crystal, symmetry, system, theory, remark, result
FrAu3S2, P-3m1, on the lattice of FrAg3S2, HSE06 hybrid DFT, -, computed minimum direct band gap 2.573 eV
Au2InGaSeTe3, P1, at 6 GPa, HSE06 hybrid DFT, -, computed minimum direct band gap 1.061 eV
MgZn2Sc2O6, R3m, -, GGA-PBEsol, -, single-crystal elastic constant C13 90.18 GPa; single-crystal elastic constant C33 223.6 GPa; single-crystal elastic constant C44 47.71 GPa; Poisson's ratio (Voigt–Reuss–Hill average) 0.341; polycrystalline longitudinal sound velocity 7.179 km/s; transverse elastic wave velocity in the polycrystal 3.524 km/s
Ti6P, P-31m, -, r2SCAN meta-GGA, without LO-TO splitting, top zone-centre optical mode 471 1/cm
AlTe, R3m, at 8 GPa, r2SCAN+D3(BJ), doubtful: two programs disagree under rev-vdW-DF2, κL perpendicular to c at 300 K 12.19 W/m-K
BeAg2GeTe3Se, P1, -, DFT-LDA, -, volume 25.4 Å³ per atom
TiV3C4, Pmm2, -, AM05, -, density of states N(E) averaged over approximately EF ± 0.4 eV 0.614 states/eV per atom
VP (vanadium phosphide), I4_1md, -, HSEsol, -, computed energy gap 0.00 eV